Computed values

At the r2SCAN level, polar Pca2₁ ZrO2 containing La on 6.25% of cation sites together with compensating O-site vacancies on 1.56% of O sites (clamped to the polar phase's (111) plane at +1% biaxial strain, in its own lowest orientation, one quasi-random Zr30La2O63 cell) (remark: not checked against measurements) shows a shortest axis of the pseudocubic unit cell of 5.120 angstrom, a middle pseudocubic lattice parameter of 5.161 angstrom and a maximum pseudocubic lattice parameter of 5.337 angstrom.
At the LDA level, La- and Nb-codoped o-HfO2 (Pca2₁), La at 6.25% and Nb at 6.25% of the cation sublattice (clamped to the polar phase's (001) plane at -2% biaxial strain, in its own lowest orientation, one quasi-random Hf28La2Nb2O64 cell) (remark: not checked against measurements) shows a shortest axis of the pseudocubic unit cell of 4.917 angstrom, a middle pseudocubic lattice parameter of 5.099 angstrom and a maximum pseudocubic lattice parameter of 5.226 angstrom.
According to PBEsol, polar orthorhombic (Pca21) HfO2 with La on 6.25% of the cation sites and compensating vacancies on 1.56% of the O sites (clamped to the polar phase's (111) plane at 0% biaxial strain, in its own lowest orientation, one quasi-random Hf30La2O63 cell) (remark: not checked against measurements) has a shortest axis of the pseudocubic unit cell of 5.045 angstrom, a middle pseudocubic lattice parameter of 5.093 angstrom and a maximum pseudocubic lattice parameter of 5.255 angstrom.
At the r2SCAN+rVV10 level, antipolar orthorhombic (Pbca) HfO2 with Al on 12.5% of the cation sites and compensating vacancies on 3.12% of the O sites (clamped to the polar phase's (111) plane at -2% biaxial strain, in its own lowest orientation, one quasi-random Hf28Al4O62 cell) (remark: not checked against measurements) shows a shortest axis of the pseudocubic unit cell of 4.937 angstrom, a middle pseudocubic lattice parameter of 4.984 angstrom and a maximum pseudocubic lattice parameter of 5.167 angstrom.
At the PBEsol level, scandium and fluorine co-doped monoclinic Hf0.5Zr0.5O2 (P21/c) with cation-site and anion-site dopant fractions of 3.12% and 1.56% respectively (stress-free, one quasi-random Zr16Hf15ScO63F cell) (remark: not checked against measurements) shows a shortest axis of the pseudocubic unit cell of 5.115 angstrom, a middle pseudocubic lattice parameter of 5.190 angstrom and a maximum pseudocubic lattice parameter of 5.285 angstrom.
According to HSE06, gadolinium and germanium co-doped monoclinic Hf0.5Zr0.5O2 (P21/c) on 6.25% and 3.12% of cation sites respectively, with 1.56% of O sites vacant for charge compensation (stress-free, one quasi-random Zr15Hf14Gd2GeO63 cell) (remark: not checked against measurements) has a shortest axis of the pseudocubic unit cell of 5.173 angstrom, a middle pseudocubic lattice parameter of 5.200 angstrom and a maximum pseudocubic lattice parameter of 5.334 angstrom.
At the PBEsol level, lanthanum- and chlorine-doped tetragonal Hf0.5Zr0.5O2 (space group P42/nmc) with La on 6.25% of the cation sites and Cl on 3.12% of the anion sites (stress-free, one quasi-random Hf15Zr15La2O62Cl2 cell) (remark: not checked against measurements; the tetragonal cell is distorted, and is tetragonal only on average) shows a shortest axis of the pseudocubic unit cell of 5.136 angstrom, a middle pseudocubic lattice parameter of 5.177 angstrom and a maximum pseudocubic lattice parameter of 5.235 angstrom.
At the LDA level, polar Pca2₁ HfO2 containing Nd on 6.25% of cation sites together with compensating O-site vacancies on 1.56% of O sites (clamped to the polar phase's (001) plane at 0% biaxial strain, in its own lowest orientation, one quasi-random Hf30Nd2O63 cell) (remark: not checked against measurements) shows a shortest axis of the pseudocubic unit cell of 5.000 angstrom, a middle pseudocubic lattice parameter of 5.036 angstrom and a maximum pseudocubic lattice parameter of 5.206 angstrom.
At the PBEsol level, tetragonal (P42/nmc) Hf0.5Zr0.5O2 with Pr on 18.8% of the cation sites and compensating vacancies on 4.69% of the O sites (stress-free, one quasi-random Hf13Zr13Pr6O61 cell) (remark: not checked against measurements; the tetragonal cell is distorted, and is tetragonal only on average; nearer to cubic than to tetragonal) shows a shortest axis of the pseudocubic unit cell of 5.158 angstrom, a middle pseudocubic lattice parameter of 5.167 angstrom and a maximum pseudocubic lattice parameter of 5.184 angstrom.
According to r2SCAN+rVV10, antipolar orthorhombic (Pbca) ZrO2 co-doped with 6.25 cat.% Y and 3.12 cat.% Mo (stress-free, one quasi-random Zr29Y2MoO64 cell) (remark: not checked against measurements) has a shortest axis of the pseudocubic unit cell of 5.044 angstrom, a middle pseudocubic lattice parameter of 5.095 angstrom and a maximum pseudocubic lattice parameter of 5.267 angstrom.
At the r2SCAN+rVV10 level, non-polar orthorhombic HfO2 (space group Pbcn) doped with 12.5 cat.% Ce (clamped to the polar phase's (111) plane at +2% biaxial strain, in its own lowest orientation, one quasi-random Hf28Ce4O64 cell) (remark: not checked against measurements) shows a shortest axis of the pseudocubic unit cell of 5.062 angstrom, a middle pseudocubic lattice parameter of 5.235 angstrom and a maximum pseudocubic lattice parameter of 5.526 angstrom.
At the HSE06 level, tetragonal (P42/nmc) ZrO2 with Y on 12.5% of the cation sites, Si on 6.25% of the cation sites and compensating vacancies on 3.12% of the O sites (stress-free, one quasi-random Zr26Y4Si2O62 cell) (remark: not checked against measurements; the tetragonal cell is distorted, and is tetragonal only on average) shows a shortest axis of the pseudocubic unit cell of 5.134 angstrom, a middle pseudocubic lattice parameter of 5.137 angstrom and a maximum pseudocubic lattice parameter of 5.147 angstrom.
At the r2SCAN level, monoclinic (P21/c) HfO2 with Al on 3.12% of the cation sites and H on 1.56% of the anion sites (stress-free, one quasi-random Hf31AlO63H cell) (remark: not checked against measurements) shows a shortest axis of the pseudocubic unit cell of 5.112 angstrom, a middle pseudocubic lattice parameter of 5.163 angstrom and a maximum pseudocubic lattice parameter of 5.302 angstrom.
At the LDA level, Sc-doped tetragonal (P42/nmc) ZrO2 with Sc on 12.5% of cation sites and compensating vacancies on 3.12% of O sites (clamped to the polar phase's (111) plane at +2% biaxial strain, in its own lowest orientation, one quasi-random Zr28Sc4O62 cell) (remark: not checked against measurements; the tetragonal cell is distorted, and is tetragonal only on average) shows a shortest axis of the pseudocubic unit cell of 5.058 angstrom, a middle pseudocubic lattice parameter of 5.074 angstrom and a maximum pseudocubic lattice parameter of 5.128 angstrom.
According to r2SCAN, antipolar orthorhombic (Pbca) ZrO2 co-doped with 6.25 cat.% La and 3.12 cat.% W (stress-free, one quasi-random Zr29La2WO64 cell) (remark: not checked against measurements) has a shortest axis of the pseudocubic unit cell of 5.085 angstrom, a middle pseudocubic lattice parameter of 5.134 angstrom and a maximum pseudocubic lattice parameter of 5.292 angstrom.
According to LDA, C-substituted m-phase Hf0.5Zr0.5O2 (P21/c) with an anion-site C fraction of 1.56% and a compensating O-vacancy fraction of 1.56% (stress-free, one quasi-random Hf16Zr16CO62 cell) (remark: not checked against measurements) has a shortest axis of the pseudocubic unit cell of 5.080 angstrom, a middle pseudocubic lattice parameter of 5.156 angstrom and a maximum pseudocubic lattice parameter of 5.249 angstrom.